DFT results

Crystal  System  Theory  Remark  Result
bare Ge(100) p(2×2) surface with tilted dimers  N atom (in NH2; bonded to 2 H, and to Ge of the surface) of the adsorbed product of the step NH3 → NH2* + H* (NH3 dissociates at a bond to H), surface coverage 0.78 nm⁻²  HSE06 ΔSCF on r2SCAN+rVV10 geometries  not checked against measurements; the product may have lower forms  N 1s CLS relative to N coordinated to 3 H in an isolated NH₃ molecule -2.99 eV
4H-SiC  defect pair of carbon-site nitrogen and a carbon antisite on the silicon site, 4H polytype, charge 0, spin 1/2, on the hexagonal site of C and the quasi-cubic site of Si, about Cs symmetry, nucleus: C with 4 Si at 1.88 to 1.90 Å, 4.41 Å from the atom with the most spin  PBEsol on HSE06 geometries  -  ¹³C isotropic hyperfine parameter a_iso 19.0 MHz; dipolar ¹³C hyperfine coupling constant T (A∥ = a_iso + 2T) 1.83 MHz; net spin within the atom's Voronoi cell 0.019 electrons